DFT results

a-SiO2 (4.1 OH/nm²), band of the O-H stretch of hydrogen-bonded OH bonded to Si (the 3rd highest in wavenumber of 3 such; one mode per cell) at the reacting site after the step O-H* + SiMe3(OMe) → O-SiMe2(OMe)* + CH4, 1.5 nm² supercell
functional: r2SCAN+rVV10
remark: not checked against measurements; one small patch, and a learned potential made the glass; the product may have lower forms
IR intensity per cell with the field normal to the surface: 77 km/mol